Computed values

Compound  System  Method  Remark  Result
amorphous Si$_{0.395}$C$_{0.605}$:H (14 at.% H, 2.204 g/cc)  -  r2SCAN+rVV10  a learned potential made the glass  P -3.5 GPa
amorphous HfO (atomic ratio Hf:O = 33.3:66.7)  N interstitial defect (N$_{\mathrm{i}}$), mean over sites, Fermi level at the valence band's top, against N2 molecules  r2SCAN  the same calculation in HSE06 failed its lab check; a learned potential made the glass  formation energy of the +1 charge state 1.79 eV; formation energy of the 0 charge state 3.47 eV; formation energy of the -1 charge state 5.13 eV; formation energy of the -2 charge state 7.65 eV; formation energy of the -3 charge state 9.50 eV